Relaxed structures from a DFT study of interstitial O near the interface of HfO2/SiO2 on Si(110)

They can include metastable forms and reference structures, such as a clean host or a free molecule. Learned potentials proposed many of the starting structures, and made any amorphous part.

A periodic cell (H4Hf34O130Si122), relaxed in r2SCAN:
290
Lattice="10.8885 0 0 0 11.549 0 -0.6497 0.8591 35.8661" pbc="T T T"
Si 2.379 5.83 0.116
Si 6.728 7.933 0.231
Si 2.528 9.828 0.226
Si 8.015 5.937 0.348
Si 1.132 7.881 0.262
Si 7.895 10.014 0.302
Si 6.732 3.929 0.375
Si 1.222 0.206 0.528
Si 6.482 0.349 0.504
Si 8.087 2.022 0.497
Si 2.571 2.12 0.455
Si 1.088 3.922 0.51
Si 3.903 5.948 2.048
Si 5.301 7.883 2.153
Si 3.868 9.772 2.208
Si 9.316 9.837 2.242
Si 5.322 4.048 2.28
Si 9.319 5.961 2.325
Si 10.706 7.896 2.257
Si 10.763 0.147 2.43
Si 5.165 0.181 2.384
Si 9.43 2.076 2.393
Si 3.912 2.155 2.368
Si 10.683 4.038 2.428
Si 2.577 5.977 4.092
Si 6.6 7.884 4.148
Si 6.625 0.172 4.228
Si 7.974 2.106 4.236
Si 6.644 4.059 4.225
Si 7.987 5.986 4.242
Si 1.174 7.882 4.188
Si 2.559 9.779 4.191
Si 7.983 9.797 4.191
Si 1.234 0.169 4.292
Si 2.529 2.142 4.261
Si 1.197 4.076 4.289
Si 5.27 0.196 6.141
Si 10.71 0.188 6.15
Si 5.272 4.059 6.133
Si 3.901 5.977 6.078
Si 5.268 7.89 6.088
Si 10.731 7.892 6.139
Si 3.924 9.811 6.123
Si 9.345 9.807 6.131
Si 3.921 2.131 6.151
Si 9.356 2.126 6.161
Si 10.714 4.065 6.209
Si 9.349 5.986 6.157
Si 1.215 0.199 8.023
Si 6.599 7.896 8.024
Si 6.623 0.211 8.062
Si 2.565 2.136 8.073
Si 7.992 2.138 8.093
Si 1.201 4.056 8.133
Si 6.626 4.059 8.06
Si 2.571 5.97 8.057
Si 7.979 5.991 8.058
Si 1.22 7.91 8.054
Si 2.576 9.83 8.065
Si 7.965 9.815 8.057
Si 9.405 6.013 9.921
Si 10.687 11.743 9.863
Si 9.398 2.14 10.002
Si 3.886 2.153 10.025
Si 5.304 4.044 10.009
Si 3.908 5.947 10.027
Si -0.146 7.934 9.964
Si 5.239 7.9 9.951
Si 3.904 9.843 10.034
Si 9.34 9.831 9.972
Si 5.264 11.769 9.984
Si -0.168 4.09 10.07
Si 1.111 11.756 11.748
Si 6.855 4.044 11.812
Si 8.089 6.023 11.821
Si 6.692 7.897 11.783
Si 2.356 2.193 11.853
Si 1.235 7.895 11.873
Si 8.023 9.842 11.941
Si 6.666 11.794 11.863
Si 8.113 2.08 11.975
Si 2.54 5.968 11.986
Si 2.513 9.87 11.973
Si 1.023 4.098 12.133
Si 5.365 4.125 13.529
Si 5.144 0.467 13.612
Si 3.821 2.369 13.599
Si 5.377 8.043 13.685
Si -0.132 11.731 13.705
Si 4.066 6.038 13.802
Si 9.288 6.04 13.829
Si -0.065 7.831 13.795
Si 9.478 9.72 13.845
Si 4.087 9.955 13.753
Si 9.233 1.935 14.105
Si 10.441 4.029 14.166
O 1.246 11.827 14.665
H 5.841 0.729 14.873
H 8.298 6.257 14.922
O 6.36 8.391 14.956
O 3.273 2.808 15.131
O 5.623 3.979 15.2
O 0.879 7.896 15.178
O 3.493 5.504 15.29
O 8.753 9.383 15.298
O 8.225 1.537 15.375
O 3.865 9.752 15.386
O 0.229 4.261 15.685
Si 4.097 4.061 15.841
Si 7.268 9.284 15.944
O 6.847 10.849 16.127
Si 1.263 11.574 16.25
O 0.424 10.204 16.475
Si 7.629 0.647 16.618
Si 0.948 8.67 16.588
Si 3.466 9.968 16.918
O 2.708 11.405 16.941
O 0.545 1.247 16.96
Si -0.164 4.524 17.222
O 2.44 8.736 17.22
O 4.053 3.96 17.433
O 9.37 5.406 17.386
O 7.174 8.542 17.359
O 6.577 1.498 17.54
O 8.838 11.721 17.587
O -0.014 7.995 17.668
O 1.033 5.259 18.032
O 10.388 3.185 18.064
O 4.562 10.013 18.106
Si 0.512 1.98 18.377
Si 8.619 5.82 18.735
O 7.034 5.979 18.68
O 1.958 2.4 18.988
Si 6.559 1.906 19.117
O 8.998 7.394 19.155
Si 10.515 8.021 19.224
Hf 6.881 8.055 19.219
Hf 3.663 3.763 19.343
O 7.276 3.31 19.359
Hf 9.191 11.154 19.424
O -0.024 1.022 19.604
Si 1.229 5.546 19.637
O 4.8 8.033 19.718
Si 4.324 9.635 19.689
O 5.035 2.104 19.764
O 7.814 9.728 19.829
O 2.819 5.595 19.851
O 10.471 9.475 19.931
O 7.384 0.763 19.973
O 0.59 6.999 20.011
O 8.976 5.075 20.141
O 2.824 9.911 20.179
O 0.546 4.391 20.536
O 5.021 4.868 20.489
O 5.397 10.3 20.683
Hf 6.984 4.675 20.774
O 6.706 6.837 21.026
Hf 1.599 1.508 21.067
O 2.983 3.001 21.138
Hf 4.487 6.706 21.399
O 9.19 11.329 21.455
Hf 7.049 11.031 21.653
O 3.145 0.531 21.825
Hf 4.575 2.141 21.963
Hf 10.062 4.761 21.98
O 9.533 7.497 22.021
O 3.064 7.991 22.034
O 0.728 11.211 22.029
O 6.348 3.172 22.087
Hf 10.033 9.464 22.183
Hf 2.474 10.035 22.164
O 7.791 9.341 22.494
O 5.567 12.048 22.63
O 8.055 5.187 22.65
O 0.946 2.165 22.808
O 3.416 5.605 22.789
Hf 7.74 7.301 22.835
O 9.453 3.023 22.86
O 0.508 5.634 23.017
O 0.936 8.8 22.981
O 5.595 7.356 23.13
Hf 10.068 0.887 23.202
O 8.037 1 23.331
Hf 1.803 7.008 23.476
O 3.777 2.882 23.737
Hf 7.53 2.948 23.76
O 3.769 9.968 23.768
O 9.717 10.492 23.878
O 6.025 4.598 24.528
Hf 4.032 4.812 24.5
Hf 4.927 11.632 24.53
Hf 4.862 8.443 24.642
O 6.251 10.051 24.593
Hf 1.88 2.272 24.715
O 8.385 7.772 24.762
O 6.089 1.783 24.86
O 3.319 7.074 24.901
O 0.137 1.096 25.016
O 2.066 4.303 25.149
O 3.097 0.724 25.181
Hf 8.204 10.062 25.324
O 0.64 6.822 25.404
O 7.961 3.382 25.72
O 5.878 6.936 26.025
Hf 7.047 5.204 26.237
Hf 9.849 7.502 26.18
O 10.105 9.456 26.244
O 8.609 11.809 26.178
O 3.924 5.268 26.63
O 4.52 9.157 26.58
O 5.197 11.656 26.569
Hf 6.511 2.027 26.793
O 1.767 2.152 26.78
Hf 1.748 5.572 26.758
Hf -0.377 11.677 26.841
O 8.647 6.07 27.133
O 7.392 9.529 27.082
O 1.653 10.763 27.288
Hf 3.172 0.689 27.352
O 4.516 2.354 27.362
Hf 4.425 7.276 27.434
O 0.116 4.612 27.49
O 6.302 3.993 27.563
O 2.397 7.425 27.602
Hf 5.773 10.179 27.912
O -0.48 1.568 28.139
O -0.215 7.409 28.091
Hf 1.099 9.005 28.258
O 6.837 0.824 28.404
Hf 4.341 4.078 28.415
O 2.408 4.43 28.427
Hf 0.947 2.875 28.534
O 10.356 10.346 28.621
Hf 9.783 5.606 28.926
O 5.263 8.474 28.902
O 4.953 5.974 28.965
O 4.192 11.309 28.966
O 2.499 1.689 29.217
O 8.226 4.558 29.601
Si 7.292 0.852 29.974
O 0.142 4.194 30.018
O 1.847 8.97 30.026
Si 9.655 10.518 30.067
O 8.115 11.011 30.073
O 8.25 2.087 30.347
O 4.592 3.198 30.301
Hf 4.019 1.038 30.511
Hf 5.408 7.182 30.561
O 9.712 6.571 30.669
O 7.293 7.639 30.744
O 9.638 9.078 30.733
O 5.955 0.809 30.861
Si 8.138 3.612 30.907
O -0.297 11.532 30.888
Si 8.823 7.784 31.238
O 4.051 8.326 31.386
Si 2.453 8.462 31.456
Si 0.038 3.839 31.619
O 4.926 5.535 31.633
O 0.516 2.291 31.707
Si 5.184 3.964 31.665
O 6.777 3.731 31.756
O 1.809 7.022 31.835
O 9.349 3.92 31.965
O 3.265 11.745 32.108
Si -0.144 0.892 32.193
O 1.055 4.667 32.555
O 2.022 9.469 32.638
O 4.416 3.105 32.818
O 8.691 8.017 32.84
O 9.301 1.101 32.897
Si 1.279 6.184 33.1
Si 2.3 10.973 33.151
O 0.877 11.739 33.215
O -0.18 6.62 33.599
Si 9.526 7.559 34.12
Si 4.339 3.057 34.44
O 2.258 6.374 34.406
Si 8.941 1.155 34.472
O 2.795 10.865 34.705
O 8.1 2.487 34.876
O 2.791 3.064 34.91
H 5.177 8.738 34.906
O 10.195 8.794 34.941
O 8.168 11.325 34.861
O 5.013 1.681 34.992
O 5.096 4.404 34.958
O 8.531 6.701 35.055
O -0.546 1.285 35.228
H -0.495 4.579 35.232

A periodic cell (H8Hf68O261Si244), relaxed in HSE06:
581
Lattice="10.8885 11.549 0 -10.8885 11.549 0 -0.6497 0.8591 35.8661" pbc="T T T"
Si 2.393 5.849 0.169
Si 2.541 9.847 0.226
Si 2.392 17.393 0.183
Si -2.877 6.011 0.272
Si 1.169 7.901 0.323
Si -4.184 7.986 0.28
Si 6.709 7.974 0.274
Si -8.348 9.857 0.254
Si -2.87 17.55 0.29
Si 1.171 19.45 0.318
Si -2.989 10.047 0.362
Si 7.897 10.037 0.357
Si -4.136 15.52 0.374
Si 6.765 15.515 0.355
Si 1.111 3.933 0.547
Si 6.497 11.932 0.532
Si 8.105 13.599 0.53
Si -8.296 13.68 0.478
Si 2.59 13.682 0.481
Si -9.653 11.771 0.571
Si 1.243 11.767 0.574
Si -4.395 11.933 0.553
Si -2.799 13.612 0.572
Si 1.106 15.482 0.557
Si 3.915 5.964 2.085
Si 3.924 17.51 2.088
Si -5.59 7.908 2.197
Si 5.299 7.905 2.19
Si -7.009 9.796 2.232
Si 3.881 9.797 2.212
Si -1.553 5.978 2.266
Si -0.169 7.914 2.287
Si -1.556 9.852 2.281
Si -5.549 15.623 2.287
Si 5.353 15.618 2.277
Si -1.554 17.527 2.282
Si -0.17 19.464 2.285
Si -1.562 21.4 2.28
Si -1.452 2.099 2.43
Si -5.721 11.752 2.419
Si 5.175 11.752 2.405
Si -1.445 13.644 2.45
Si -6.961 13.728 2.39
Si 3.933 13.728 2.387
Si -0.126 0.17 2.458
Si -0.194 4.056 2.451
Si -0.114 11.715 2.466
Si -0.196 15.605 2.461
Si 2.585 5.989 4.117
Si 2.589 17.536 4.118
Si -2.882 5.996 4.204
Si -4.273 7.892 4.168
Si 1.185 7.892 4.211
Si 6.612 7.892 4.165
Si -8.328 9.793 4.204
Si -2.897 9.808 4.216
Si 2.567 9.792 4.194
Si 7.989 9.806 4.217
Si 6.636 11.733 4.243
Si -4.232 15.621 4.232
Si 6.659 15.622 4.229
Si -2.885 17.545 4.213
Si 1.184 19.438 4.21
Si 1.201 4.092 4.312
Si -9.646 11.734 4.311
Si -4.252 11.732 4.25
Si 1.249 11.732 4.318
Si -8.355 13.708 4.274
Si -2.909 13.667 4.274
Si 2.54 13.708 4.274
Si 7.979 13.668 4.263
Si 1.207 15.639 4.316
Si -1.533 5.989 6.135
Si 3.91 5.978 6.094
Si -5.611 7.891 6.102
Si 5.276 7.89 6.099
Si -6.956 9.812 6.128
Si -1.532 9.81 6.147
Si 3.933 9.812 6.123
Si 5.275 11.747 6.147
Si -5.607 15.612 6.136
Si 5.283 15.612 6.134
Si -1.533 17.536 6.141
Si 3.913 17.528 6.096
Si -0.154 19.441 6.15
Si -1.534 21.358 6.146
Si -1.527 2.129 6.18
Si -0.172 4.068 6.221
Si -0.153 7.894 6.15
Si -5.614 11.748 6.152
Si -0.171 11.742 6.167
Si 10.715 11.741 6.162
Si -6.958 13.685 6.158
Si -1.525 13.678 6.188
Si 3.933 13.686 6.158
Si -0.17 15.617 6.224
Si -2.904 5.985 8.038
Si -4.282 7.891 8.033
Si 6.606 7.889 8.029
Si -9.665 11.744 8.028
Si 1.225 11.745 8.031
Si -2.905 17.532 8.042
Si 1.205 4.051 8.138
Si 2.574 5.965 8.063
Si 1.226 7.905 8.059
Si -8.309 9.823 8.064
Si -2.917 9.81 8.064
Si 2.58 9.824 8.061
Si 7.97 9.808 8.063
Si -4.26 11.753 8.067
Si 6.628 11.753 8.063
Si -8.319 13.682 8.073
Si -2.893 13.68 8.112
Si 2.57 13.682 8.074
Si 7.995 13.68 8.106
Si -4.256 15.601 8.061
Si 1.207 15.601 8.142
Si 6.634 15.602 8.06
Si 2.576 17.515 8.065
Si 1.226 19.453 8.058
Si -1.476 5.999 9.898
Si 5.242 7.887 9.949
Si -0.193 11.73 9.868
Si -1.477 17.547 9.901
Si -0.194 23.278 9.865
Si -1.487 2.123 10.012
Si 3.91 5.932 10.028
Si -5.645 7.888 9.955
Si -0.14 7.919 9.964
Si -6.983 9.827 10.028
Si -1.538 9.818 9.971
Si 3.906 9.827 10.026
Si -5.626 11.754 9.977
Si 5.262 11.753 9.973
Si -7 13.687 10.021
Si -1.486 13.673 10.017
Si 3.889 13.688 10.022
Si -5.587 15.578 10.001
Si 5.302 15.579 10
Si 3.911 17.483 10.029
Si -0.141 19.468 9.963
Si -1.539 21.366 9.97
Si -0.166 4.073 10.066
Si -0.164 15.622 10.07
Si -9.771 11.732 11.749
Si -2.804 6.001 11.785
Si -4.187 7.881 11.78
Si 6.699 7.88 11.773
Si 1.12 11.733 11.751
Si -4.223 11.77 11.848
Si 6.664 11.769 11.845
Si -8.526 13.718 11.847
Si -4.036 15.573 11.794
Si 6.852 15.575 11.793
Si -2.806 17.549 11.788
Si 1.239 7.867 11.873
Si -2.857 9.827 11.932
Si 8.029 9.825 11.93
Si 2.366 13.719 11.851
Si 1.238 19.417 11.871
Si 2.539 5.939 11.982
Si -8.374 9.843 11.962
Si 2.515 9.843 11.962
Si -2.788 13.608 11.977
Si 8.1 13.608 11.972
Si 2.541 17.49 11.983
Si 1.024 4.069 12.119
Si 1.027 15.62 12.124
Si -5.517 15.653 13.518
Si 5.372 15.655 13.517
Si -5.739 11.985 13.599
Si 5.151 11.984 13.597
Si -7.053 13.895 13.59
Si 3.838 13.896 13.593
Si -5.504 8.01 13.68
Si 5.38 8.008 13.67
Si -6.795 9.922 13.733
Si 4.094 9.923 13.734
Si -0.136 11.713 13.696
Si -0.142 23.261 13.692
Si -1.614 5.991 13.788
Si 4.069 6.007 13.789
Si -0.084 7.779 13.778
Si -1.403 9.687 13.832
Si -1.614 17.541 13.791
Si 4.07 17.559 13.792
Si -0.087 19.33 13.775
Si -1.408 21.236 13.832
Si -1.678 1.896 14.102
Si -0.454 3.988 14.132
Si -1.671 13.447 14.104
Si -0.453 15.539 14.139
O -9.671 11.864 14.666
O 1.225 11.871 14.668
H -5.02 12.235 14.849
H 5.873 12.23 14.845
H -2.606 6.2 14.879
H -2.602 17.75 14.886
O -4.545 8.336 14.974
O 6.346 8.338 14.955
O -7.594 14.335 15.117
O 3.301 14.336 15.122
O 0.821 7.789 15.183
O -5.255 15.509 15.186
O 5.638 15.514 15.184
O 0.822 19.34 15.178
O 3.511 5.478 15.28
O -2.145 9.33 15.268
O 3.512 17.028 15.281
O -2.151 20.886 15.268
O -7.046 9.704 15.358
O 3.854 9.704 15.361
O -2.632 13.026 15.404
O 8.242 13.021 15.395
O 0.238 4.228 15.638
O 0.228 15.777 15.65
Si -6.777 15.585 15.832
Si 4.117 15.588 15.834
Si -3.617 9.235 15.934
Si 7.264 9.232 15.93
O -4.034 10.798 16.105
O 6.843 10.792 16.117
Si -9.649 11.527 16.232
Si 1.254 11.529 16.233
O 0.433 10.144 16.36
O 0.421 21.689 16.362
Si 0.919 8.615 16.557
Si -3.26 12.134 16.627
Si 7.618 12.135 16.626
Si 0.912 20.162 16.555
Si -7.458 9.902 16.883
Si 3.44 9.9 16.887
O -8.206 11.34 16.918
O 2.696 11.34 16.92
O -10.395 12.678 17.017
O 0.512 12.681 17.023
Si -0.136 4.499 17.174
O 2.414 8.669 17.173
Si -0.149 16.041 17.187
O 2.406 20.219 17.175
O -1.491 5.383 17.339
O 7.176 8.49 17.346
O -3.695 8.519 17.365
O -6.837 15.472 17.421
O 4.062 15.481 17.423
O -1.507 16.915 17.357
O -4.337 12.965 17.531
O 6.546 12.974 17.531
O -2.093 11.643 17.644
O 8.788 11.649 17.637
O -0.049 8.036 17.683
O -0.06 19.572 17.673
O -0.465 3.164 18.014
O 1.051 5.259 17.971
O -0.472 14.703 18.026
O 1.035 16.799 17.989
O -6.376 9.916 18.085
O 4.512 9.908 18.099
Si 0.477 1.926 18.395
Si 0.491 13.48 18.398
O -3.827 5.904 18.646
O -3.846 17.434 18.646
Si -2.237 5.766 18.696
Si -2.257 17.3 18.712
O -8.95 13.849 18.997
O 1.945 13.878 19.002
Si -4.362 13.361 19.108
Si 6.53 13.365 19.111
O -1.896 7.34 19.151
Hf -4.016 7.952 19.193
Si -0.397 8.009 19.238
O -1.914 18.878 19.151
Hf -4.042 19.488 19.176
Si -0.414 19.547 19.225
O -3.579 14.728 19.34
O 7.316 14.732 19.344
Hf -7.241 15.263 19.332
Hf 3.675 15.288 19.339
Hf -1.744 11.148 19.497
Hf 9.119 11.135 19.491
O -0.114 1.024 19.641
Si 1.245 5.537 19.577
Si -6.653 9.496 19.645
O -0.087 12.57 19.645
Si 1.235 17.084 19.592
O -6.1 7.923 19.669
O 4.774 7.914 19.683
Si 4.224 9.487 19.66
O -5.872 13.609 19.743
O 2.829 5.567 19.811
O 5.024 13.624 19.754
O 2.818 17.114 19.819
O -3.137 9.629 19.923
O 7.711 9.63 19.868
O 0.589 6.976 19.978
O -0.485 9.455 19.964
O -3.596 12.181 19.973
O 7.274 12.174 19.973
O 0.576 18.527 19.978
O -0.517 20.983 19.963
O -1.88 4.992 20.07
O -8.137 9.82 20.133
O 2.737 9.809 20.144
O -1.903 16.547 20.101
O 0.58 4.344 20.433
O 0.558 15.919 20.478
O -5.883 16.319 20.515
O 5.029 16.37 20.493
Hf -3.883 4.58 20.718
O -5.627 10.146 20.706
O 5.236 10.142 20.731
Hf -3.904 16.108 20.725
O -4.172 6.747 21.022
O -4.193 18.261 21.014
Hf -9.288 13.019 21.072
Hf 1.645 13.039 21.057
O -7.903 14.508 21.121
O 3.02 14.521 21.126
Hf 4.471 6.639 21.438
Hf 4.521 18.224 21.432
O -1.819 11.304 21.548
O 9.033 11.277 21.532
Hf -3.968 10.793 21.592
Hf 6.914 10.767 21.6
O -7.723 12.048 21.808
O 3.185 12.047 21.785
Hf -0.784 4.601 21.889
Hf -0.788 16.24 21.937
O -1.368 7.54 22.031
O 3.094 7.978 22.042
O -10.17 11.202 21.986
O 0.727 11.231 22.023
Hf -6.31 13.681 21.969
Hf 4.608 13.672 21.986
O 3.111 19.537 22.023
Hf -8.407 10.008 22.141
O -4.496 14.615 22.064
O 6.398 14.641 22.057
O -1.344 18.968 22.103
Hf -0.882 9.465 22.222
Hf 2.501 10.004 22.156
Hf -0.901 20.964 22.225
O -2.774 5.055 22.494
O -2.825 16.557 22.542
O -5.243 12.033 22.604
O 5.672 12.027 22.628
O -3.097 20.74 22.566
O -1.463 2.846 22.672
O -3.079 9.304 22.696
O -1.422 14.44 22.741
O 0.992 2.173 22.82
O 3.376 5.57 22.805
Hf -3.114 7.15 22.833
O 1.033 13.736 22.809
O 3.444 17.163 22.818
Hf -3.167 18.672 22.809
O 0.496 5.569 22.907
O 0.945 8.797 22.931
O 0.949 20.326 22.925
O 0.549 17.109 22.979
O 5.602 7.388 23.101
O -5.244 7.463 23.097
Hf 10.125 12.413 23.24
Hf -0.676 12.462 23.217
Hf 1.74 6.975 23.466
Hf 1.808 18.54 23.457
O -7.135 14.403 23.741
Hf -3.313 14.495 23.746
O 3.778 14.482 23.719
O -7.12 10.039 23.764
O 3.797 10.041 23.758
O -2.65 12.491 23.823
Hf 7.578 14.462 23.753
O 8.231 12.521 23.902
O -1.108 22.017 23.886
O -1.042 10.459 23.983
O 6.026 16.261 24.423
Hf -5.986 11.751 24.544
O -4.94 16.209 24.468
Hf -5.988 8.523 24.615
Hf 4.862 8.493 24.613
O 6.298 10.118 24.613
O -4.671 10.241 24.634
Hf 5.002 11.689 24.59
Hf -6.916 16.408 24.569
Hf 4.061 16.411 24.551
O -2.441 6.719 24.711
Hf 1.943 13.877 24.747
O -2.559 18.274 24.748
O 3.328 7.117 24.811
O -4.789 13.411 24.799
O 6.062 13.45 24.803
Hf -9.008 13.857 24.751
O 3.358 18.734 24.834
O -10.701 12.686 25.008
O 0.226 12.705 24.988
Hf -2.685 10.743 25.111
O 3.17 12.356 25.241
O 2.049 4.273 25.272
O 0.619 6.751 25.308
O -7.794 12.317 25.286
O 2.118 15.865 25.268
O 0.713 18.366 25.346
Hf 8.279 10.518 25.425
O -2.907 3.543 25.639
O -2.943 15.085 25.646
Hf -3.655 5.499 25.98
O -5.034 7.066 25.965
O -2.884 8.804 26.02
Hf -3.756 17.012 26.014
O -5.049 18.619 25.982
O -1.176 20.74 26.008
Hf -1.074 18.865 26.102
Hf -1.052 7.546 26.19
O -0.171 9.28 26.426
O -1.992 11.985 26.42
O 8.901 12 26.485
O 4.513 9.232 26.575
O -6.27 9.261 26.629
O -5.604 11.802 26.625
O 5.293 11.819 26.641
O 3.829 5.417 26.661
Hf -4.467 13.93 26.742
Hf 6.47 13.954 26.745
O 3.899 17 26.659
Hf 1.764 17.254 26.822
Hf 1.622 5.712 26.855
O -9.298 13.559 26.898
O 1.639 13.631 26.854
O -3.27 9.778 27.009
Hf -0.089 11.994 27.025
O 7.361 9.82 27.075
Hf -10.98 12.037 27.055
O -6.498 14.108 27.191
O 4.439 14.163 27.177
O -2.284 6.217 27.33
O -2.299 17.687 27.314
Hf 4.428 7.328 27.448
O -9.139 10.807 27.387
O 1.819 10.929 27.424
Hf -7.635 12.324 27.412
Hf 3.286 12.382 27.412
O -4.691 15.848 27.404
O 6.247 15.892 27.37
Hf -6.386 7.346 27.458
O 2.451 7.569 27.528
O 0.157 16.219 27.548
O 0.093 4.515 27.565
O 2.497 19.132 27.611
O 0.034 7.127 27.925
Hf -5.109 10.235 27.929
Hf 5.712 10.189 27.912
O -0.071 18.917 27.951
Hf 1.077 9.081 28.059
Hf 1.121 20.574 28.279
O -0.404 13.296 28.417
Hf -6.544 15.742 28.416
Hf 4.419 15.756 28.419
O -0.415 1.684 28.515
O 2.411 4.543 28.488
O -4.079 13.186 28.497
O 6.844 13.298 28.535
O 2.475 16.118 28.468
O -0.5 21.967 28.493
O -0.466 10.543 28.578
Hf 1.016 3.009 28.708
Hf 1.043 14.589 28.654
Hf -1.129 5.607 28.947
O -5.417 8.539 28.921
O 5.338 8.487 28.922
O -6.537 11.365 28.989
O 4.334 11.462 29.01
Hf -1.12 17.206 28.964
O -6.042 17.607 29.032
O 4.912 17.646 29.033
O -8.233 13.313 29.248
O 2.663 13.411 29.247
O -2.895 11.271 29.584
O 8.036 11.336 29.602
O -2.665 4.597 29.738
O -2.628 16.134 29.688
Si -1.411 22.193 29.828
Si -1.413 10.637 29.867
Si -3.586 12.698 29.942
O 1.617 8.912 29.981
Si 7.315 12.741 29.962
O 0.181 4.299 30.142
O 0.195 15.883 30.111
O 1.71 20.499 30.095
O -1.783 9.155 30.277
O -6.245 14.817 30.317
O 4.69 14.865 30.321
O -1.783 20.746 30.342
O -1.168 6.735 30.577
Hf 5.289 7.223 30.639
Hf -6.78 12.657 30.582
Hf 4.109 12.699 30.586
O -2.553 13.717 30.614
O -1.216 18.316 30.595
Hf -5.517 7.218 30.654
O 8.35 13.736 30.674
O -4.857 12.442 30.893
O 6.036 12.476 30.902
O -0.506 23.012 30.88
O -0.61 11.456 30.983
Si -2.723 15.274 31.041
Si -2.721 3.741 31.094
O -3.668 7.507 31.111
O -3.733 19.097 31.074
Si -2.103 7.879 31.185
Si -2.172 19.455 31.201
O -6.905 8.401 31.332
O 3.884 8.38 31.306
Si 2.279 8.493 31.388
Si 2.393 20.021 31.496
O 0.396 13.851 31.618
O 0.414 2.294 31.663
Si 0.047 3.881 31.716
Si 0.042 15.437 31.678
Si -5.714 15.58 31.705
Si 5.194 15.599 31.726
O -6.085 17.122 31.701
O 4.838 17.149 31.714
O -4.114 15.437 31.831
O 1.716 7.054 31.9
O 6.787 15.449 31.908
O 1.805 18.574 31.916
O -1.5 4.09 32.124
O -7.599 11.763 32.118
O 3.27 11.791 32.11
Si -11.129 12.424 32.133
O -1.511 15.634 32.074
Si -0.264 12.463 32.169
O 1.921 9.541 32.565
O 1.087 16.195 32.647
O 1.101 4.652 32.663
O -1.819 8.332 32.712
O -1.906 19.861 32.745
O 2.022 21.039 32.68
O -6.447 14.643 32.831
O 4.419 14.665 32.825
O 9.276 12.639 32.95
O -1.626 12.741 32.983
Si -8.609 11.013 33.139
Si 2.247 11.021 33.099
O -10.036 11.75 33.096
O 0.844 11.818 33.13
Si 1.269 6.196 33.172
Si 1.28 17.726 33.177
O -0.197 6.582 33.71
O -0.188 18.157 33.661
Si -1.306 7.677 34.073
Si -1.314 19.216 34.077
O 2.263 6.416 34.46
Si 8.967 12.692 34.524
Si -6.52 14.61 34.46
Si 4.356 14.614 34.454
O 2.258 17.938 34.474
Si -1.94 12.736 34.553
O -8.148 10.941 34.702
O 2.722 10.888 34.661
O -2.509 6.928 34.85
H 5.161 8.806 34.947
O 8.183 11.328 34.927
O -2.722 11.359 34.924
O 8.154 14.034 34.943
O -8.061 14.617 34.945
O 2.818 14.625 34.944
O -2.472 18.435 34.89
H -5.734 8.824 34.954
O -0.634 8.822 34.999
O -5.839 13.246 35.022
O 5.037 13.247 35.01
O -2.755 14.072 34.978
O -5.761 15.958 34.964
O 5.121 15.96 34.958
O -0.628 20.365 34.989
O -0.498 1.248 35.238
H -0.493 4.601 35.287
O -0.522 12.818 35.276
H -0.488 16.169 35.285
